Simulation summary

formula	system	method	remark	average Ga 2p binding energy shift for 6 sites occupied by Ga, with respect to the Ga average in the defect-free film [eV]	lowest Ga 2p binding energy shift among 6 Ga sites with respect to the Ga average in the defect-free film [eV]	E_b(Ga 2p, highest of 6 Ga sites) − E_b(Ga 2p, defect-free film mean) [eV]	1σ spread of the Ga 2p core-level binding-energy shift over 6 sites where that atom is Ga [eV]	average Zn 2p binding energy shift for 4 sites occupied by Zn, with respect to the Zn average in the defect-free film [eV]	lowest Zn 2p binding energy shift among 4 Zn sites with respect to the Zn average in the defect-free film [eV]
amorphous InGaZnO4 of low density (5.53 g/cm³)	nearest metal to an H on metal at an O vacancy holding two H (charge 0)	LAK ΔSCF on r²SCAN geometries	not checked against measurements; a learned potential made the glass; some sites include a lasting rearrangement of the glass	-0.05	-0.44	0.45	0.29	0.10	-0.15